formula & space group & case & method & remark & H adsorption energy (HSE06) [eV] \\
\hline
chalcopyrite zinc silicon phosphide & - & (110)-oriented surface & the study of adsorption in HSE06 (starting from r2SCAN+rVV10's structures) & - & -0.07 \\
ScInTe3 & R3m & (11-20) surface, slab: large & the study of adsorption in HSE06 (starting from r2SCAN's structures) & at this coverage & 0.55 \\